DFT results

crystal  symmetry  case  method  remark  E_vac − E_F [eV]
GaHf₅  Cmmm, no. 65  (010) facet, film 6.5 angstroms in thickness  SCAN+rVV10  -  4.12
RhY₂Si₂  -  film, in (100) orientation,, ~13 Å thick, indexed on the ordered crystal's axes  AM05  -  2.99
W₂TaZrC₄  P2₁/m, no. 11  (010) facet, film 6.2 angstroms in thickness  GGA-PBEsol  -  4.05
MoWGe₂Si₂  Amm2, no. 38  (010) facet, film 4.6 angstroms in thickness  LDA  -  4.66
Sc₄S  R-3m, no. 166  (10-11) facet, film 8.8 angstroms in thickness  GGA-PBEsol  doubtful: the cells may differ in a second way, such as a distortion that only some of them made, so their differences needn't come from the stated change  3.52
PbAgLa  -  film, in (11-20) orientation,, thickness of about 7 Å, with substitution of the outermost Ag by Mg  GGA-PBEsol  -  3.59
MgCa₄  I4/m, no. 87  (110) facet, film 6.8 angstroms in thickness  TM  -  2.98
Cu₈Fe  I4/mmm, no. 139  (110) facet, film 10.7 angstroms in thickness  r²SCAN  not the ground state  4.52
In₄PdPt₂  R-3m, no. 166  (10-11) facet, film 7.2 angstroms in thickness  GGA-PBEsol  -  4.27
Al₃Zn₂  P-3m1, no. 164  (10-10) facet, film 9.7 angstroms in thickness  GGA-PBEsol  -  4.14
NiCoTa  I4mm, no. 107  (100) facet, film 7.8 angstroms in thickness  LDA  -  4.52
Sn₂Rh₂Sr  P4/nmm, no. 129  (100) facet, film 9.0 angstroms in thickness  r²SCAN+SOC  -  3.82